DFT results

formula & theory & W-O bond distance to the departing ligand in the reactant complex [Å] & Wiberg-Mayer bond order to the leaving group (total) & relaxed stretching force constant of the bond being broken [N/m] & QTAIM charge of the leaving ligand in the reactant [e] & electronic dissociation energy to unrelaxed fragments [kJ/mol] \\
\hline
gas-phase reaction WOF4(OH2) → WOF4 + H2O & PBE0-D3(BJ) & 2.393 & 0.18 & 62 & 0.06 & 83 \\
the gas-phase reaction WCl(OH)5 → WCl(OH)4 + OH & PBE0-D3(BJ) & 1.928 & 0.82 & 297 & -0.58 & 451 \\
the gas-phase reaction WO2(OH)2 → WO2(OH) + OH & PBE0-D3(BJ) & 1.875 & 0.89 & 442 & -0.55 & 512 \\